Ge1 P2 Pb1 (P3m1) by PET-OMat-S+D3(BJ) (machine-learned potential) (remark: doubtful: the cell is unstable against strain in DFT) → elastic constant C11 82.48 GPa, elastic constant C12 21.06 GPa, elastic constant C13 4.51 GPa, elastic constant C33 36.28 GPa, elastic constant C44 -10.28 GPa
GeO (germanium monoxide) (P4/nmm) by r2SCAN+rVV10 (remark: doubtful: the cell is unstable against strain in DFT) → elastic constant C11 136.9 GPa, elastic constant C12 149.3 GPa, elastic constant C13 13.94 GPa, elastic constant C33 67.41 GPa, elastic constant C44 37.02 GPa
Bi1 Cu2 Ni1 (Fm-3m) by DFT-PBEsol (remark: doubtful: the cell is unstable against strain in DFT) → elastic constant C11 95.73 GPa, elastic constant C12 128.4 GPa, elastic constant C44 18.70 GPa
CsCl-type platinum manganese by PET-OMat-S (machine-learned potential) (remark: not the ground state) → elastic constant C11 128.2 GPa, elastic constant C12 159.6 GPa, elastic constant C44 96.39 GPa
C2 Si2 Sn1 Zr1 (P3m1) by PET-OMat-S (machine-learned potential) → elastic constant C11 184.7 GPa, elastic constant C12 89.47 GPa, elastic constant C13 50.72 GPa, elastic constant C33 313.3 GPa, elastic constant C44 -140.3 GPa
body-centered cubic titanium by DFT-PBEsol (remark: doubtful: the cell is unstable against strain in DFT) → elastic constant C11 99.75 GPa, elastic constant C12 119.3 GPa, elastic constant C44 40.06 GPa
LiAsO2 (lithium metaarsenite) (P3m1) by PBE+D3(BJ) (remark: doubtful: the cell is unstable against strain in DFT) → elastic constant C11 98.03 GPa, elastic constant C12 122.0 GPa, elastic constant C13 29.07 GPa, elastic constant C33 104.2 GPa, elastic constant C44 22.92 GPa
InGa4N2Sb3 (R3m) by PET-OMat-S (machine-learned potential) → elastic constant C11 52.09 GPa, elastic constant C12 57.66 GPa, elastic constant C13 38.00 GPa, elastic constant C33 106.3 GPa, elastic constant C44 19.59 GPa
Zn4Bi2S (P4/mmm) by MACE-MPA-0 (machine-learned potential) → elastic constant C11 74.12 GPa, elastic constant C12 24.77 GPa, elastic constant C13 20.24 GPa, elastic constant C33 96.70 GPa, elastic constant C44 7.48 GPa
Al8 Zr1 (I4/mmm) by PET-OMat-S (machine-learned potential) → elastic constant C11 142.1 GPa, elastic constant C12 65.98 GPa, elastic constant C13 51.92 GPa, elastic constant C33 156.9 GPa, elastic constant C44 32.93 GPa
Cu2FeH6 (Fm-3m) by MACE-MPA-0 (machine-learned potential) → elastic constant C11 121.4 GPa, elastic constant C12 108.8 GPa, elastic constant C44 -3.64 GPa
RuIr (Pm-3m) by DFT-PBE (remark: doubtful: the cell is unstable against strain in DFT) → elastic constant C11 -62.90 GPa, elastic constant C12 450.7 GPa, elastic constant C44 182.8 GPa